optB88-vdW run on ordered In0.5Ga0.5Se0.5Te0.5 [P-3m1], +2% (0001) biaxial strain finished: total energy per atom referenced to zero strain = 5.280 meV/atom, mean in-plane stress (negative in compression) = 1.303 GPa
rev-vdW-DF2 run on Mo4STe7 [P3m1], +2.25% shear strain between [1-100] and [11-20] finished: total energy per atom referenced to zero strain = 1.980 meV/atom, σ_shear = 1.155 GPa
PET-OMat-S (machine-learned potential) run on Ba2Mn2Sb3Bi [I4mm], +1.5% (001) biaxial strain finished: total energy per atom referenced to zero strain = 1.950 meV/atom, mean in-plane stress (negative in compression) = 0.601 GPa
PET-OMat-S (machine-learned potential) run on NbWTe4, 2D form, in-plane ε_xx = ε_yy = +3% finished: total energy per atom referenced to zero strain = 14.71 meV/atom, average in-plane stress (tensile positive) = 2.044 N/m
DFT (PBEsol) run on InGaS3 [R3c], -1.5% (0001) biaxial strain finished: total energy per atom referenced to zero strain = 5.051 meV/atom, mean in-plane stress (negative in compression) = -2.768 GPa
GFN1-xTB (tight binding) run on SnSi7 [P-43m], -1% biaxial strain in the (001) plane finished: total energy per atom referenced to zero strain = 1.737 meV/atom, mean in-plane stress (negative in compression) = -1.236 GPa
r2SCAN meta-GGA run on tetragonal BaCu2S2, uniaxially strained by +2% along [100] finished: total energy per atom referenced to zero strain = 2.642 meV/atom, σ (uniaxial, tension positive) = 2.302 GPa
DFT (PBE) run on GeSe (germanium selenide), 2D form, uniaxially strained in-plane by -0.8%, normal to a shortest lattice vector finished: total energy per atom referenced to zero strain = 0.372 meV/atom, uniaxial membrane stress (negative in compression) = -0.260 N/m
optB88-vdW run on 1T-HfSe2 [P-3m1], -0.8% biaxial strain in the (0001) plane finished: total energy per atom referenced to zero strain = 1.508 meV/atom, mean in-plane stress (negative in compression) = -1.221 GPa
DFT (PBE) run on ordered Zr0.5Hf0.5O2 [P-4m2], +3.6% [110] uniaxial strain, lateral dimensions fixed finished: total energy per atom referenced to zero strain = 18.91 meV/atom, σ (uniaxial, tension positive) = 14.89 GPa
rigid-ion Morse (force field) run on ordered Sn0.25Si0.75O2 [C2/m], +2% [010] uniaxial strain, lateral dimensions fixed finished: total energy per atom referenced to zero strain = 5.125 meV/atom, σ (uniaxial, tension positive) = 8.561 GPa
DFT (PBE) run on calcite-type scandium borate [R-3c], +2.4% (0001) biaxial strain finished: total energy per atom referenced to zero strain = 11.85 meV/atom, mean in-plane stress (negative in compression) = 7.844 GPa